At the DLPNO-CCSD(T)/CBS//B3LYP-D4 plus ωB97M-V/SMD solvation level, the conversion of H3PO4 and Te(GeH3)(GeH2OH) to P(O)(OH)2(OGeH2OH) and TeH(GeH3) in an aqueous medium (undissociated molecules at 1 mol/L in pure water, no explicit solvent) (remark: checked against only a few measurements) shows a ΔG_rxn at 25 °C of 15.6 kJ/mol.
According to DLPNO-CCSD(T)/CBS//B3LYP-D4 plus ωB97M-V/SMD solvation, the conversion of Cl2 and GeH2(GeH3)2 to GeH2Cl(GeH3) and GeH3Cl in an aqueous medium (undissociated molecules at 1 mol/L in pure water, no explicit solvent) (remark: checked against only a few measurements) has a ΔG_rxn at 25 °C of -297.4 kJ/mol.
According to DLPNO-CCSD(T)/CBS//B3LYP-D4 plus ωB97M-V/SMD solvation, the conversion of H2O and Si(OSiH3)4 to SiH3(OH) and Si(OH)(OSiH3)3 in an aqueous medium (undissociated molecules at 1 mol/L in pure water, no explicit solvent) (remark: checked against only a few measurements) has a ΔG_rxn at 25 °C of 9.8 kJ/mol.
According to ωB97M-V/SMD//B3LYP-D4, the aqueous reaction H2O + SiH(GeH3)(SiH3)2 → Si(OH)(GeH3)(SiH3)2 + H2 (undissociated molecules at 1 mol/L in pure water, no explicit solvent) (remark: checked against only a few measurements) has a ΔG_rxn at 25 °C of -35.6 kJ/mol and an electronic reaction energy of -22.4 kJ/mol.
According to ωB97M-V/SMD//B3LYP-D4, the conversion of H2O2 and GeH(OH)(SiH3)2 to H2O and GeH(OH)(SiH3)(OSiH3) in an aqueous medium (undissociated molecules at 1 mol/L in pure water, no explicit solvent) (remark: checked against only a few measurements) has a ΔG_rxn at 25 °C of -447.1 kJ/mol and an electronic reaction energy of -462.8 kJ/mol.
According to r2SCAN-D4/SMD//B3LYP-D4, the reaction in water with NH2OH and Ta(O)(OH)2(OTa(O)(OH)2) as reactants and Ta(O)(OH)2(ONH2) and Ta(O)(OH)3 as products (undissociated molecules at 1 mol/L in pure water, no explicit solvent) (remark: checked against only a few measurements) has a ΔG_rxn at 25 °C of -15.9 kJ/mol.
According to ωB97M-V/SMD//B3LYP-D4, the reaction of Ti(OH)2(OOH)(NHTi(OH)3) with H3PO4 in water to give Ti(OH)2(OOH)(OP(O)(OH)2) and Ti(OH)3(NH2) (undissociated molecules at 1 mol/L in pure water, no explicit solvent) (remark: checked against only a few measurements) has a ΔG_rxn at 25 °C of -74.1 kJ/mol and an electronic reaction energy of -77.5 kJ/mol.
At the DLPNO-CCSD(T)/CBS//B3LYP-D4 plus ωB97M-V/SMD solvation level, the conversion of H2O2 and SiH(SiH3)3 to SiH(OOH)(SiH3)2 and SiH4 in an aqueous medium (undissociated molecules at 1 mol/L in pure water, no explicit solvent) (remark: checked against only a few measurements) shows a ΔG_rxn at 25 °C of -40.9 kJ/mol.
According to ωB97M-V/C-PCM//B3LYP-D4, the reaction of SiF3(N(SiH3)2) with H2O2 in water to form SiF3(OOH) and SiH3(NHSiH3) (undissociated molecules at 1 mol/L in pure water, no explicit solvent) (remark: checked against only a few measurements) has a ΔG_rxn at 25 °C of -1.8 kJ/mol.
According to ωB97M-V/SMD//B3LYP-D4, the aqueous reaction Si(CH3)3(OSiF3) + H3PO4 → Si(OH)(CH3)3 + SiF3(OP(O)(OH)2) (undissociated molecules at 1 mol/L in pure water, no explicit solvent) (remark: checked against only a few measurements) has a ΔG_rxn at 25 °C of 36.5 kJ/mol and an electronic reaction energy of 38.4 kJ/mol.
At the r2SCAN-D4/SMD//B3LYP-D4 level, the aqueous reaction CH3C(O)OOH + H14OSi9 (SMILES O[Si]12[SiH2][SiH]3[SiH2][SiH]([SiH2][SiH]1[SiH2]3)[SiH2]2) → CH3COOH + H14O2Si9 (SMILES O[Si]12O[SiH2][SiH]3[SiH2][SiH]([SiH2][SiH]1[SiH2]3)[SiH2]2) (undissociated molecules at 1 mol/L in pure water, no explicit solvent) (remark: checked against only a few measurements) shows a ΔG_rxn at 25 °C of -491.1 kJ/mol.
At the ωB97M-V/C-PCM//B3LYP-D4 level, the aqueous reaction H2SO4 + Zr(OH)3(OZr(OH)3) → Zr(OH)3(OS(O)2(OH)) + Zr(OH)4 (undissociated molecules at 1 mol/L in pure water, no explicit solvent) (remark: checked against only a few measurements) shows a ΔG_rxn at 25 °C of 5.6 kJ/mol.
According to ωB97M-V/SMD//B3LYP-D4, the conversion of H2O and SiH(OH)3 to Si(OH)4 and H2 in an aqueous medium (undissociated molecules at 1 mol/L in pure water, no explicit solvent) (remark: checked against only a few measurements) has a ΔG_rxn at 25 °C of -88.4 kJ/mol and an electronic reaction energy of -77.0 kJ/mol.
At the ωB97M-V/C-PCM//B3LYP-D4 level, the aqueous reaction CH3C(O)OOH + GeH2(OH)(SiH3) → CH3COOH + GeH2(OH)(OSiH3) (undissociated molecules at 1 mol/L in pure water, no explicit solvent) (remark: checked against only a few measurements) shows a ΔG_rxn at 25 °C of -450.5 kJ/mol.
According to PBE0-D3(BJ)/SMD//B3LYP-D4, the conversion of SiF(GeH3)3 and H2O to SiF(OH)(GeH3)2 and GeH4 in an aqueous medium (undissociated molecules at 1 mol/L in pure water, no explicit solvent) (remark: checked against only a few measurements) has a ΔG_rxn at 25 °C of -70.5 kJ/mol.
At the DLPNO-CCSD(T)/CBS//B3LYP-D4 plus ωB97M-V/SMD solvation level, the aqueous reaction HF + In(OH)2(NHIn(OH)2(H2O))(H2O) → In(OH)2(NH2)(H2O) + InF(OH)2(H2O) (undissociated molecules at 1 mol/L in pure water, no explicit solvent) (remark: checked against only a few measurements; the continuum hydrates HF too weakly) shows a ΔG_rxn at 25 °C of -46.6 kJ/mol.
At the DLPNO-CCSD(T)/CBS//B3LYP-D4 plus ωB97M-V/SMD solvation level, the conversion of HF and GeH2(SiH3)2 to GeHF(SiH3)2 and H2 in an aqueous medium (undissociated molecules at 1 mol/L in pure water, no explicit solvent) (remark: checked against only a few measurements; the continuum hydrates HF too weakly) shows a ΔG_rxn at 25 °C of -12.2 kJ/mol.
According to PBE0-D3(BJ)/SMD//B3LYP-D4, the conversion of H2O and SiH(SiH3)3 to Si(OH)(SiH3)3 and H2 in an aqueous medium (undissociated molecules at 1 mol/L in pure water, no explicit solvent) (remark: checked against only a few measurements) has a ΔG_rxn at 25 °C of -27.4 kJ/mol.
At the ωB97M-V/C-PCM//B3LYP-D4 level, the conversion of SiHF2(GeH3) and H2O2 to SiHF2(OGeH3) and H2O in an aqueous medium (undissociated molecules at 1 mol/L in pure water, no explicit solvent) (remark: checked against only a few measurements) shows a ΔG_rxn at 25 °C of -478.1 kJ/mol.
According to LC-ωPBE-D3(BJ)/SMD//B3LYP-D4, the aqueous reaction CH3C(O)OOH + SiH2F(GeH3) → CH3COOH + SiH2F(OGeH3) (undissociated molecules at 1 mol/L in pure water, no explicit solvent) (remark: checked against only a few measurements) has a ΔG_rxn at 25 °C of -462.1 kJ/mol.
At the ωB97M-V/SMD//B3LYP-D4 level, the aqueous reaction H3PO4 + [Si(O)(OH)2(OSiH3)]⁻ → [Si(O)(OH)2(OP(O)(OH)2)]⁻ + SiH3(OH) (undissociated molecules at 1 mol/L in pure water, no explicit solvent) (remark: checked against only a few measurements) shows a ΔG_rxn at 25 °C of -71.9 kJ/mol and an electronic reaction energy of -77.3 kJ/mol.
According to LC-ωPBE-D3(BJ)/SMD//B3LYP-D4, the conversion of CH3C(O)OOH and GeH3(GeH3) to CH3COOH and GeH3(OGeH3) in an aqueous medium (undissociated molecules at 1 mol/L in pure water, no explicit solvent) (remark: checked against only a few measurements) has a ΔG_rxn at 25 °C of -349.0 kJ/mol.
At the ωB97M-V/C-PCM//B3LYP-D4 level, the aqueous reaction HF + SiF2(NH2)2 → NH3 + SiF3(NH2) (undissociated molecules at 1 mol/L in pure water, no explicit solvent) (remark: checked against only a few measurements) shows a ΔG_rxn at 25 °C of -66.0 kJ/mol.
According to r2SCAN-D4/SMD//B3LYP-D4, the conversion of H2O and Si(OH)(CH2SiH3)3 to SiH3(CH3) and Si(OH)2(CH2SiH3)2 in an aqueous medium (undissociated molecules at 1 mol/L in pure water, no explicit solvent) (remark: checked against only a few measurements) has a ΔG_rxn at 25 °C of -102.1 kJ/mol.
At the ωB97M-V/C-PCM//B3LYP-D4 level, the conversion of SiF3(CH2SiH3) and H2O to SiH3(CH3) and SiF3(OH) in an aqueous medium (undissociated molecules at 1 mol/L in pure water, no explicit solvent) (remark: checked against only a few measurements) shows a ΔG_rxn at 25 °C of -88.9 kJ/mol.
According to PBE0-D3(BJ)/SMD//B3LYP-D4, the conversion of HF and GeHF2(SiH3) to GeF3(SiH3) and H2 in an aqueous medium (undissociated molecules at 1 mol/L in pure water, no explicit solvent) (remark: checked against only a few measurements; the continuum hydrates HF too weakly) has a ΔG_rxn at 25 °C of -34.5 kJ/mol.
According to PBE0-D3(BJ)/SMD//B3LYP-D4, the aqueous reaction H3PO4 + H9N3O2Si3 (SMILES O[Si]1(O)N[SiH2]N[SiH2]N1) → Si(OH)2(OP(O)(OH)2)(NHSiH2NHSiH2NH2) (undissociated molecules at 1 mol/L in pure water, no explicit solvent) (remark: checked against only a few measurements) has a ΔG_rxn at 25 °C of -63.9 kJ/mol.
At the ωB97M-V/C-PCM//B3LYP-D4 level, the conversion of Si(OH)2(CH3)(NHSiH3) and HF to SiF(OH)2(CH3) and SiH3(NH2) in an aqueous medium (undissociated molecules at 1 mol/L in pure water, no explicit solvent) (remark: checked against only a few measurements) shows a ΔG_rxn at 25 °C of -78.0 kJ/mol.
According to DLPNO-CCSD(T)/CBS//B3LYP-D4 plus ωB97M-V/SMD solvation, the aqueous reaction H3PO4 + Zn(OH)(OZn(OH)(H2O)2)(H2O)2 → Zn(OH)(OP(O)(OH)2)(H2O)2 + Zn(OH)2(H2O)2 (undissociated molecules at 1 mol/L in pure water, no explicit solvent) (remark: checked against only a few measurements) has a ΔG_rxn at 25 °C of -26.8 kJ/mol.
At the LC-ωPBE-D3(BJ)/SMD//B3LYP-D4 level, the conversion of HCl and GeH2(SiH3)2 to GeH2Cl(SiH3) and SiH4 in an aqueous medium (undissociated molecules at 1 mol/L in pure water, no explicit solvent) (remark: checked against only a few measurements) shows a ΔG_rxn at 25 °C of -46.6 kJ/mol.
According to PBE0-D3(BJ)/SMD//B3LYP-D4, the aqueous reaction H2O2 + GeH(OH)2(SiH3) → H2O + GeH(OH)2(OSiH3) (undissociated molecules at 1 mol/L in pure water, no explicit solvent) (remark: checked against only a few measurements) has a ΔG_rxn at 25 °C of -434.6 kJ/mol.
According to ωB97M-V/C-PCM//B3LYP-D4, the conversion of HF and Si(OH)(SiH3)3 to SiF(OH)(SiH3)2 and SiH4 in an aqueous medium (undissociated molecules at 1 mol/L in pure water, no explicit solvent) (remark: checked against only a few measurements) has a ΔG_rxn at 25 °C of -134.7 kJ/mol.